First-principles data

We ran rVV10 on VTiTe4 (space group P2/m) and found that its density is 6.189 g/cc, its average nearest-neighbor distance is 2.766 Å, its a-axis length is 6.579 Å, its lattice parameter b is 3.767 Å, its lattice constant c is 6.595 Å and its β angle of the conventional unit cell is 90.14 °.
We ran optB88-vdW on ordered In2S1.5Te1.5 (space group C2/m) and found that its atomic volume is 29 Å³/atom.
We ran Tersoff (force field) on SiGe (space group P63mc) (-1.5% biaxial strain in the (11-20) plane) and found that its min. optical phonon freq. at Γ (imag. as negative) is 71.95 cm-1.
When AuBiTe2 (space group P3m1) is calculated with PBE, the atomic volume is 38 Å³/atom.
We ran PBE on W5GeSi9 (space group Fmm2) (-0.8% uniaxial strain along [010]) and found that its first-shell W bond distance (max.) is 2.674 Å and its mean transverse normal strain is 0.110 %.
We ran GFN1-xTB (tight binding) on Ga4Al2P3As3 (space group P3m1) and found that its min. optical phonon freq. at Γ (imag. as negative) is 34.61 cm-1.
When ordered Hf1.5Zr0.5N (space group Amm2) is calculated with AM05, the ΔE_f is -1.5 eV per atom.
We ran rSCAN on CuCoFe (space group P3m1) and found that its net spin moment is 1.5 Bohr magnetons per atom.